{"formula": "tetragonal SiS2", "sg": "I4/mcm", "expt.": "SiS2 (Ibam): formation enthalpy -250.6 kJ/mol, or -0.8658 eV/atom (298 K)", "xc": "MACE-MPA-0+D3(BJ) (machine-learned potential)", "formation energy [eV/atom]": -0.73}
{"formula": "monoclinic AgCu4NiAl2", "sg": "Pm", "xc": "DFT-LDA", "remark": "doubtful: it includes the strain energy of another functional's geometry", "formation energy [eV/atom]": -0.19}
{"formula": "cubic TaCoSi", "sg": "F-43m", "xc": "r2SCAN meta-GGA", "formation energy [eV/atom]": -0.62}
{"formula": "tetragonal Ba2Sr4TiO8", "sg": "I4/mmm", "xc": "DFT (PBEsol)", "formation energy [eV/atom]": -2.84}